ωB97M-V//ωB97X-D3(BJ) gives gaseous ScEt2(OH) (name: diethyl(hydroxo)scandium) a cation energy change on optimisation from the neutral molecule's geometry of -0.74 eV.
ωB97M-V//ωB97X-D3(BJ) gives gaseous SbCl3(py) (name: trichloro(pyridine)antimony) a cation energy change on optimisation from the neutral molecule's geometry of -0.79 eV and an energy change on geometry relaxation after vertical electron attachment to the neutral (anion breaks into loosely associated fragments) of -1.48 eV.
ωB97M-V//ωB97X-D3(BJ) gives gaseous Co(MeCp)(C4H6) (name: (butadiene)(methylcyclopentadienyl)cobalt) a cation energy change on optimisation from the neutral molecule's geometry of -0.40 eV.
ωB97M-V//ωB97X-D3(BJ) predicts that gaseous Ge(OH)(iPr-amd) (name: (N,N'-diisopropylacetamidinato)(hydroxo)germanium) has a cation energy change on optimisation from the neutral molecule's geometry of -0.52 eV.
ωB97M-V//ωB97X-D3(BJ) predicts that gaseous ScH(tBu)2 (name: bis(tert-butyl)hydridoscandium) has a cation energy change on optimisation from the neutral molecule's geometry of -0.75 eV.
ωB97M-V//ωB97X-D3(BJ) gives gaseous Ni(vtms)(CO)3 (name: tricarbonyl(vinyltrimethylsilane)nickel) a cation energy change on optimisation from the neutral molecule's geometry of -0.51 eV.